Formula & Space group & System & Method & Remark & Result \\
\hline
Hf$_3$Cu$_4$Si$_2$ & P$\bar{6}$2m, No. 189 & (10$\bar{1}$0) surface plane, 10.8 Å film & DFT (r2SCAN) & - & density of states within about 0.2 eV of the Fermi level 0.536 states/eV per atom \\
Ti$_5$As$_2$S & Pbam, No. 55 & (100) surface plane, 10.2 Å film & rMS-RPBEl & - & density of states within about 0.2 eV of the Fermi level 0.891 states/eV per atom \\
MgPd$_2$As & Pnma, No. 62 & (001) surface plane, 14.0 Å film & DFT (r2SCAN) & - & density of states within about 0.2 eV of the Fermi level 0.406 states/eV per atom \\
BaSc$_2$S$_3$ & P$\bar{3}$m1, No. 164 & (11$\bar{2}$0) surface plane, 3.8 Å film & DFT-PBEsol & - & density of states within about 0.2 eV of the Fermi level 0.610 states/eV per atom \\
RuRh2Pd & R-3m & - & DFT-PBEsol & - & density of states within about 0.2 eV of the Fermi level 1.017 states/eV per atom; mean Fermi velocity 5.049 10⁵ m/s \\
SrAuGa$_2$Sn & Imm2, No. 44 & - & PBEsol+D3(BJ) & - & density of states within about 0.2 eV of the Fermi level 0.320 states/eV per atom \\
Sc$_3$GaO & Cmcm, No. 63 & (110) surface plane, 9.5 Å film & r2SCAN+D3(BJ)-ATM & - & density of states within about 0.2 eV of the Fermi level 0.842 states/eV per atom \\
LiBi & P4/mmm, No. 123 & (110) surface plane, 7.1 Å film & r2SCAN+SOC & - & density of states within about 0.2 eV of the Fermi level 0.482 states/eV per atom \\
MgNi6In5 & C2/m & (100) surface, 13.1 Å film & r2SCAN+rVV10 & - & density of states within about 0.2 eV of the Fermi level 0.585 states/eV per atom \\
AuCu$_2$Sn$_3$ & R$\bar{3}$, No. 148 & (11$\bar{2}$0) surface plane, 3.6 Å film & HSEsol & - & density of states within about 0.2 eV of the Fermi level 0.495 states/eV per atom \\
ordered PdIn$_{0.5}$Ga$_{0.5}$ & P6$_3$/mmc, No. 194 & - & WC & - & density of states within about 0.2 eV of the Fermi level 0.275 states/eV per atom \\
Ti$_3$B$_3$N & Cmcm, No. 63 & (001) surface plane, 7.5 Å film & DFT (LDA) & - & density of states within about 0.2 eV of the Fermi level 0.481 states/eV per atom \\
CoGe$_2$ & I4/mcm, No. 140 & (101) surface plane, 7.5 Å film & DFT-PBEsol & - & density of states within about 0.2 eV of the Fermi level 0.572 states/eV per atom \\
PdAuAl$_4$ & P4/mmm, No. 123 & - & DFT (r2SCAN) & - & density of states within about 0.2 eV of the Fermi level 0.333 states/eV per atom \\
BaSrCuGe & - & thin (11$\bar{2}$0)-oriented layer, about 9 Å thick (on the ordered crystal's own axes), with La for the outermost Ba & DFT-PBEsol & - & density of states within about 0.2 eV of the Fermi level 0.903 states/eV per atom; spin polarisation near the Fermi level 2.03 %; largest spin moment on one atom 0.031 μB \\
NbPtSi & Pnma, No. 62 & (010) surface plane, 3.8 Å film & DFT (r2SCAN) & - & density of states within about 0.2 eV of the Fermi level 0.666 states/eV per atom \\
MnAu$_3$ & P6$_3$/mmc, No. 194 & (0001) surface plane, 9.4 Å film & hybrid DFT (HSE06) & not the ground state; doubtful & density of states within about 0.2 eV of the Fermi level 0.373 states/eV per atom; spin polarisation near the Fermi level 5.12 % \\
CaHgSn & P6$_3$mc, No. 186 & (10$\bar{1}$0) surface plane, 8.3 Å film & hybrid DFT (HSE06) & - & density of states within about 0.2 eV of the Fermi level 0.420 states/eV per atom \\
Be$_4$B & P4/nmm, No. 129 & - & DFT-PBEsol & - & density of states within about 0.2 eV of the Fermi level 0.089 states/eV per atom \\
MnFe$_6$Ge$_6$ & P6/mmm, No. 191 & (10$\bar{1}$1) surface plane, 7.5 Å film & DFT (r2SCAN) & - & density of states within about 0.2 eV of the Fermi level 0.445 states/eV per atom; spin polarisation near the Fermi level -34.85 %; largest spin moment on one atom 3.950 μB \\
ScAuIn & P$\bar{6}$2m, No. 189 & (10$\bar{1}$0) surface plane, 11.0 Å film & r2SCAN+SOC & doubtful & density of states within about 0.2 eV of the Fermi level 0.602 states/eV per atom \\
Hf$_3$RhCo$_2$ & Cmmm, No. 65 & - & DFT-PBEsol & - & density of states within about 0.2 eV of the Fermi level 1.030 states/eV per atom \\
LuCu2Si2 & I4/mmm & (100) surface, 3.9 Å film & DFT-PBEsol & - & density of states within about 0.2 eV of the Fermi level 0.295 states/eV per atom \\
AuCu$_2$In$_4$ & C2/m, No. 12 & (100) surface plane, 10.7 Å film & DFT (r2SCAN) & doubtful & density of states within about 0.2 eV of the Fermi level 0.420 states/eV per atom \\